Simulation summary

Compound	Space group	Case	Method	Remark	Substitutional energy [eV]
orthorhombic rubidium pentafluoroantimonate	Cmcm	lead replacing antimony, 1 in 4	GGA-PBEsol	doubtful: two programs disagree under PBEsol	2.11
V4InC2Sb	P-6m2	Hg substituting for In, 1 in 4	HSE	-	0.27